Calculated properties

- gaseous Se(NCO)2⁻, doublet, anion of: bis(isocyanato)selenium: ωB97X-D3(BJ) Se–N distance (center to ligand) 2.066 Å, θ(N–Se–N) 159 °
- gaseous Se(NHMe)2, name: bis(methylamido)selenium: ωB97X-D3(BJ) Se–N distance (center to ligand) 1.826 Å, θ(N–Se–N) 106 °
- gaseous Se(NH2)2, name: diamidoselenium: ωB97X-D3(BJ) Se–N distance (center to ligand) 1.827 Å, θ(N–Se–N) 108 °